First-principles data

Task: estimate the r2SCAN+rVV10 result for the reaction Si2H6(g) → SiH3* + SiH3* (dissociative adsorption; SiH3 goes to the As atom and SiH3 to the Si atom) at the two atoms of one dimer (bare Si and bare As) on otherwise H-terminated Si(001)-(2×1) (lateral cell area of 2.36 nm²).
Answer: length of the new Si-As bond in the product 2.36 Å and length of the new Si-Si bond in the product 2.34 Å